DFT results

Sn2In6RhLa2 (space group P4/mmm, #123)
functional: DFT-r2SCAN
5s-projected electron count per In site in the occupied bands: 1.2
E_F-referenced center of mass of the occupied In 5s partial DOS: -5.47 eV
5p-projected electron count per In site in the occupied bands: 1.8
E_F-referenced center of mass of the occupied In 5p partial DOS: -3.09 eV
5s-projected electron count per Sn site in the occupied bands: 1.4
E_F-referenced center of mass of the occupied Sn 5s partial DOS: -7.14 eV